Task: estimate the r²SCAN+rVV10 result for MoO2Cl2 adsorbed on a full inhibitor layer of butylphosphonic acid (bound by BuPO3H2 → PC4H10O3* + ½ H2; 5.6 per nm²) on clean TiN(100) (1.78 nm² cell).
Answer: minimum interatomic distance between Mo of the adsorbed molecule and H of the inhibitor layer 2.94 Å, vertical position of the precursor's Mo atom relative to the topmost non-hydrogen atom of the unperturbed layer, positive above 3.0 Å and net Bader charge of the adsorbed molecule -0.31 e